Computed values

Formula & Space group & Method & Remark & Formation energy [eV/atom] \\
\hline
Au2 In1 Sn1 & P4/mmm & r2SCAN+rVV10 & doubtful: it includes the strain energy of another functional's geometry & 0.0 \\
F6 Li1 Mn2 & P321 & PBE+U & - & -2.9 \\
C2 Nb3 W1 & Cm & PET-OMat-S (machine-learned potential) & - & -0.4 \\
Mg3Zn2S3Se2 & R3m & revTPSS & doubtful: it includes the strain energy of another functional's geometry & -1.1 \\
cubic perovskite barium iridate & - & PBE & - & -1.5 \\
Mg2 Pb3 S4 Se1 & Imm2 & LDA & - & -0.9 \\
SnGe4STe4 & R3m & PBE & doubtful: it includes the strain energy of another functional's geometry & -0.2 \\
ordered Sn1.5Si1.5N4 & R3 & PET-OMAD-S (machine-learned potential) & - & -0.4 \\
N2 V1 W1 & Pmm2 & PBEsol & - & -0.9 \\
ordered FeSn0.25Ge1.75 & Amm2 & SevenNet-l3i5 (machine-learned potential) & - & -0.1 \\
Ir1 Ni1 Pd2 Si4 & Pm & PET-OMat-S (machine-learned potential) & - & -0.6 \\
Ag2 K1 Sb1 Te4 & I-42m & PBEsol & - & -0.1 \\
Se1 Sn1 Te3 W1 & P3m1 & LDA & doubtful: it includes the strain energy of another functional's geometry & 0.0 \\
Ti2MoCo & P4/mmm & MACE-MPA-0 (machine-learned potential) & - & -0.3 \\
LiGaO2 & P63/mmc & LDA & - & -2.1 \\
BaCuP & P63/mmc & r2SCAN & doubtful: it includes the strain energy of another functional's geometry & -0.9 \\
ordered InGa0.5Al0.5O3 & P-6m2 & LDA & doubtful: it includes the strain energy of another functional's geometry & -2.3 \\
Ag1 Co1 & Cmmm & LAK & doubtful: it includes the strain energy of another functional's geometry & 0.5 \\
N8 W1 Zr7 & P-3m1 & PET-OMat-S (machine-learned potential) & - & -1.3 \\
ordered HgS0.5Se0.5 & Amm2 & LDA & doubtful: it includes the strain energy of another functional's geometry & 0.0 \\
C6 Ge1 Si5 & Cm & PET-OMAD-S+D3(BJ) (machine-learned potential) & - & -0.2 \\
B1 Fe1 Ta1 & P-62m & MACE-MPA-0 (machine-learned potential) & - & -0.6 \\
ordered Sn0.5Ge0.25Si0.25Se2 & Cmm2 & PBE & doubtful: it includes the strain energy of another functional's geometry & 0.0 \\
YB5C & P4mm & MACE-MPA-0 (machine-learned potential) & - & -0.3 \\